Computed values

| formula | symmetry | system | theory | remark | substitutional energy [eV] |
|---|---|---|---|---|---|
| Mg3Zn5S5Se3 | Pm | As substituting for Se (site 3 of 3), 1 in 6 | HSE06 | doubtful: it includes the strain energy of another functional's geometry | 2.67 |
| La2Pt6PdB | R-3m | Y_La defect, 1 in 8 | HSE06 | doubtful: it includes the strain energy of another functional's geometry | 0.13 |
| Li7TaO6 | R3 | Cu_Li defect (site 1 of 3), 1 in 28 | r2SCAN+rVV10 | - | 3.77 |
| MgAl2O4 | I41/amd | Ge substituting for Mg, 1 in 4 | r²SCAN | - | 6.24 |
| Fe2Rh6B | Fm-3m | Al substituting for B, 1 in 4 | PET-OMat-S (machine-learned potential) | - | 3.38 |
| MgSc2Ru4Al | P4/mmm | Si_Al defect, 1 in 4 | PET-OMAD-S (machine-learned potential) | - | -0.72 |
| CaGeO3 perovskite | Pnma | Sn substituting for Ge, 1 in 8 | mBEEF | doubtful: it includes the strain energy of another functional's geometry | 0.18 |
| Ag2CuPS4 | I-4 | Si_P defect, 1 in 4 | vdW-DF2 | - | -1.11 |
| Y2Sc3In2N7 | R3m | Hf_Sc defect (site 3 of 3), 1 in 9 | MS-B86bl | doubtful: it includes the strain energy of another functional's geometry | 0.03 |
| MgLaPtGe2 | I-4m2 | Au substituting for Pt, 1 in 5 | r²SCAN | - | 0.81 |
| La5P4S | C2/m | Se_P defect (site 1 of 2), 1 in 12 | SG4 | doubtful: it includes the strain energy of another functional's geometry | -1.17 |
| Ti2TaNbC4 | P4mm | Hf substituting for Ti (site 1 of 2), 1 in 8 | r²SCAN | - | 0.12 |